DFT results

Q: What does ωB97X-D3(BJ) give for an intermediate of the gas-phase silylation Pt(CH3)2(cod) + SiH2Cl2 → Pt(SiHCl2)(CH3)(cod) + CH4 (singlet, whose only reacting bonds are the old Pt-C and the new Pt-Si; cod: 1,5-cyclooctadiene)?
A: The distance between the Pt and C atoms whose bond is broken in the reaction is 2.08 angstrom, the Pt-C Mayer bond order (bond broken by the reaction) is 0.91, the distance between the H and Si atoms whose bond is broken in the reaction is 2.69 angstrom, the H-Si Mayer bond order (bond broken by the reaction) is 0.06, the Pt–Si separation for the bond created by the reaction is 2.27 angstrom and the platinum-silicon bond order from Mayer analysis for the bond that the reaction forms is 0.88.

Q: What does ωB97X-D3(BJ) give for gas-phase ligand exchange between Pt(CH2CHCH2)2 and GeH4 to form PtH(CH2CHCH2) and GeH3CH2CHCH2?
A: The internuclear separation of the reacting Pt–C bond in the first reactant is 2.11 angstrom, the MBO(Pt–C) for the reacting bond in the first reactant is 1.77, the Hirshfeld partial charge on the Pt atom of the first reactant is 0.27 e, the bond distance d(Ge–H) (reactant 2, reacting bond) is 1.53 angstrom, the MBO of the reacting Ge–H bond in reactant 2 is 0.96 and the Hirshfeld charge of the germanium atom in the second reactant is 0.24 e.